First-principles data

YSi0.733Ga0.267 [Cmcm, orthorhombic], randomly mixed alloy | r²SCAN | mean separation between nearest-neighbor silicon atoms: 2.50 angstrom | mean separation between nearest-neighbor silicon and gallium atoms: 2.53 angstrom | mean separation between nearest-neighbor gallium atoms: 2.56 angstrom
BaZr0.476Sn0.524O3 [Pm-3m, cubic], randomly mixed alloy | r²SCAN | mean separation between nearest-neighbor zirconium and oxygen atoms: 2.09 angstrom | mean separation between nearest-neighbor tin and oxygen atoms: 2.07 angstrom
Nb0.5Gd0.5B2 [P6/mmm], random alloy | r²SCAN | mean separation between nearest-neighbor niobium and boron atoms: 2.55 angstrom | mean separation between nearest-neighbor gadolinium and boron atoms: 2.61 angstrom
(Bi0.1Sb0.9)2Te3 [R-3m, rhombohedral], randomly mixed alloy | r2SCAN+rVV10 | mean separation between nearest-neighbor bismuth and tellurium atoms: 3.14 angstrom | mean separation between nearest-neighbor antimony and tellurium atoms: 3.09 angstrom
Hf5Ge2.25Sn0.75 [P63/mcm], random alloy | r²SCAN | mean separation between nearest-neighbor hafnium and germanium atoms: 2.86 angstrom | mean separation between nearest-neighbor hafnium and tin atoms: 2.94 angstrom | mean separation between nearest-neighbor germanium atoms: 3.33 angstrom | mean separation between nearest-neighbor germanium and tin atoms: 3.29 angstrom | mean separation between nearest-neighbor tin atoms: 3.29 angstrom
MgSi0.5Ge0.5P2 [I-42d, tetragonal], randomly mixed alloy | r²SCAN | mean separation between nearest-neighbor silicon and phosphorus atoms: 2.26 angstrom | mean separation between nearest-neighbor germanium and phosphorus atoms: 2.33 angstrom
Cd0.979Sr0.021S [P63mc, hexagonal], randomly mixed alloy | r2SCAN+rVV10 | mean separation between nearest-neighbor cadmium and sulfur atoms: 2.54 angstrom | mean separation between nearest-neighbor strontium and sulfur atoms: 2.82 angstrom
MgSi(P0.3665As0.6335)2 [I-42d, tetragonal], randomly mixed alloy | r²SCAN | mean separation between nearest-neighbor magnesium and phosphorus atoms: 2.56 angstrom | mean separation between nearest-neighbor magnesium and arsenic atoms: 2.61 angstrom | mean separation between nearest-neighbor silicon and phosphorus atoms: 2.26 angstrom | mean separation between nearest-neighbor silicon and arsenic atoms: 2.35 angstrom
Bi2Fe3.5Al0.5O9 [Pbam, orthorhombic], randomly mixed alloy | r2SCAN+U | mean separation between nearest-neighbor iron and oxygen atoms: 1.96 angstrom | mean separation between nearest-neighbor aluminum and oxygen atoms: 1.86 angstrom
In0.75Y0.25N [P63mc, hexagonal], randomly mixed alloy | r²SCAN | mean separation between nearest-neighbor indium and nitrogen atoms: 2.17 angstrom | mean separation between nearest-neighbor yttrium and nitrogen atoms: 2.25 angstrom
Ni3Ge0.75Fe0.25 [Pm-3m, cubic], randomly mixed alloy | r²SCAN | mean separation between nearest-neighbor nickel and germanium atoms: 2.50 angstrom | mean separation between nearest-neighbor nickel and iron atoms: 2.49 angstrom
Ta0.722Mo0.278Si2 [P6222, hexagonal], randomly mixed alloy | r²SCAN (remark: Its Ta was calculated without spin, though such an ion may have a moment. In our three tests the state with spin was the lower, so these values may be a wrong state's) | mean separation between nearest-neighbor tantalum and silicon atoms: 2.68 angstrom | mean separation between nearest-neighbor molybdenum and silicon atoms: 2.66 angstrom